According to PBEsol, In2GaN3 (P-3m1) has an isotropic shear modulus μ (Hill approximation) of 94.06 GPa, an E_Hill of 242.4 GPa, a c11 of 320.1 GPa, a c12 of 152.8 GPa and a c13 of 96.60 GPa.

According to PET-OMat-S (machine-learned potential), antiperovskite Ca3GeN has an isotropic shear modulus μ (Hill approximation) of 37.06 GPa, an E_Hill of 90.31 GPa, a c11 of 101.2 GPa, a c12 of 29.56 GPa, a c44 of 37.90 GPa and a polycrystalline Poisson's ratio ν (Hill average) of 0.218.